Computed values

Task: estimate the r²SCAN result for P63mc 4H-SiC with 6.25% Bi occupancy of the Si sublattice (3.0×10²¹ cm⁻³) (neutral impurity under periodic boundary conditions, cubic-like (k) site surrounded by 4 C, site-symmetry group 3m, cell held at the undoped r2SCAN lattice, without spin-orbit coupling) (remark: not checked against measurements; another form is close in energy, and other methods may prefer it; its carriers are neither clearly free nor bound).
Answer: mean energy of the Bi s level in the conduction band (above the valence band edge) 2.98 eV, bottom of the Bi s level in the conduction band (above the valence band edge) 1.75 eV, top of the Bi s level in the conduction band (above the valence band edge) 3.42 eV, filling of the Bi s level in the conduction band 35 % and share on Bi of the Bi s level in the conduction band 33 %